Simulation summary

With r²SCAN on HSE06 geometries, we obtain for the H$_{i}$–As$_{Si}$ pair in 4H-SiC (space group P6$_{3}$mc) (4H polytype, charge +1, spin 1/2, on the quasi-cubic site of Si, about Cs symmetry, nucleus: C with 1 H at 1.13 Å and 3 Si at 1.87 to 1.88 Å, 2.38 Å from the atom with the most spin) (remark: this charge is never the stable one; in a test radical the isotropic part was over 25% off the all-electron value) a ¹³C Fermi contact term a of 185 MHz and a dipolar ¹³C hyperfine coupling constant T (A∥ = a$_{iso}$ + 2T) of 1.18 MHz.
Calculations on the H$_{i}$–C$_{Al}$ pair in sapphire (Al$_{2}$O$_{3}$) (charge +1, spin 1/2, about C1 symmetry, nucleus: C with 3 O at 1.38 to 1.40 Å, part of the defect and with the most spin) with PBEsol on HSE06 geometries (remark: this charge is never the stable one) yield a ¹³C Fermi contact term a of 369 MHz, a dipolar ¹³C hyperfine coupling constant T (A∥ = a$_{iso}$ + 2T) of 72.1 MHz and a N↑ − N↓ in the atom's Voronoi cell of 0.621 electrons.
Calculations on the v$_{C}$–As$_{C}$ pair in cubic diamond (C) (charge 0, spin 1/2, about C2h symmetry, nucleus: C with 4 C at 1.52 to 1.56 Å, 1.52 Å from the atom with the most spin, mean of 4 alike) with DD-PBE0 on HSE06 geometries yield a ¹³C Fermi contact term a of -5.44 MHz, a dipolar ¹³C hyperfine coupling constant T (A∥ = a$_{iso}$ + 2T) of 1.89 MHz and a N↑ − N↓ in the atom's Voronoi cell of 0.008 electrons.
Calculations on C on N's site next to a vacancy of N in beta-Si3N4 (space group P63/m) (charge -1, spin 1/2, on the N site with 3 Si at a mean 1.73 Å and the N site with 3 Si at a mean 1.74 Å, about Cs symmetry, nucleus: C with 3 Si at 1.78 Å, part of the defect, 2.87 Å from the atom with the most spin) with r²SCAN on HSE06 geometries (remark: in a test radical the isotropic part was over 25% off the all-electron value) yield a ¹³C Fermi contact term a of -0.99 MHz and a dipolar ¹³C hyperfine coupling constant T (A∥ = a$_{iso}$ + 2T) of 0.90 MHz.
With HSE06, we obtain for C$_{i}$ in monoclinic HfO$_{2}$ (space group P2$_{1}$/c) (charge +1, spin 1/2, about C1 symmetry, nucleus: C with 2 O at 1.41 to 1.42 Å and 2 Hf at 2.32 to 2.39 Å, part of the defect and with the most spin) a ¹³C Fermi contact term a of 122 MHz, a dipolar ¹³C hyperfine coupling constant T (A∥ = a$_{iso}$ + 2T) of 67.3 MHz, a N↑ − N↓ in the atom's Voronoi cell of 0.613 electrons, a PAW-sphere s spin population of the atom of 0.028 electrons and a PAW-sphere p spin population of the atom of 0.335 electrons.
With DD-PBE0 on HSE06 geometries, we obtain for C on Si's site next to interstitial F in diamond cubic Si (space group Fd-3m) (charge 0, spin 1/2, about Cs symmetry, nucleus: C with 4 Si at 1.95 to 2.01 Å, part of the defect, 1.95 Å from the atom with the most spin) (remark: this charge is never the stable one; probably depends on the cell's size) a ¹³C Fermi contact term a of 79.2 MHz, a dipolar ¹³C hyperfine coupling constant T (A∥ = a$_{iso}$ + 2T) of 0.63 MHz and a N↑ − N↓ in the atom's Voronoi cell of 0.029 electrons.
With r²SCAN on HSE06 geometries, we obtain for C$_{B}$ in zincblende BN (charge 0, spin 1/2, about C3v symmetry, nucleus: C with 3 N at 1.46 Å, part of the defect and with the most spin) (remark: this charge is never the stable one; in a test radical the isotropic part was over 25% off the all-electron value) a ¹³C Fermi contact term a of 235 MHz and a dipolar ¹³C hyperfine coupling constant T (A∥ = a$_{iso}$ + 2T) of 73.8 MHz.
With PBEsol on HSE06 geometries, we obtain for C$_{Al}$ in 2H-AlN (charge -2, spin 1/2, about Cs symmetry, nucleus: C with 2 N at 1.53 Å and 2 Al at 2.13 Å, part of the defect and with the most spin) (remark: this charge is never the stable one) a ¹³C Fermi contact term a of 208 MHz, a dipolar ¹³C hyperfine coupling constant T (A∥ = a$_{iso}$ + 2T) of 65.2 MHz and a N↑ − N↓ in the atom's Voronoi cell of 0.636 electrons.
With r²SCAN on HSE06 geometries, we obtain for the C$_{Si}$–B$_{Si}$ pair in alpha-quartz SiO$_{2}$ (space group P3$_{2}$21) (charge 0, spin 1/2, about C1 symmetry, nucleus: C with 3 O at 1.20 to 1.34 Å, part of the defect, 2.6 Å from the atom with the most spin) (remark: in a test radical the isotropic part was over 25% off the all-electron value) a ¹³C Fermi contact term a of -0.26 MHz and a dipolar ¹³C hyperfine coupling constant T (A∥ = a$_{iso}$ + 2T) of 0.98 MHz.
With HSE06, we obtain for the v$_{O}$–C$_{O}$ pair in beta-Ga$_{2}$O$_{3}$ (space group C2/m) (charge +1, spin 1/2, on the O site with 3 Ga at a mean 1.91 Å and the O site with 4 Ga at a mean 2.01 Å, about Cs symmetry, nucleus: C with 3 Ga at 1.91 to 1.94 Å, part of the defect and with the most spin) (remark: this charge is never the stable one) a ¹³C Fermi contact term a of 115 MHz, a dipolar ¹³C hyperfine coupling constant T (A∥ = a$_{iso}$ + 2T) of 68.8 MHz, a N↑ − N↓ in the atom's Voronoi cell of 0.831 electrons, a PAW-sphere s spin population of the atom of 0.030 electrons and a PAW-sphere p spin population of the atom of 0.395 electrons.
With DD-PBE0 on HSE06 geometries, we obtain for C$_{O}$ in B1 MgO (charge -1, spin 1/2, about D3d symmetry, nucleus: C with 6 Mg at 2.11 Å, part of the defect and with the most spin) a ¹³C Fermi contact term a of 12.8 MHz, a dipolar ¹³C hyperfine coupling constant T (A∥ = a$_{iso}$ + 2T) of 61.2 MHz and a N↑ − N↓ in the atom's Voronoi cell of 0.704 electrons.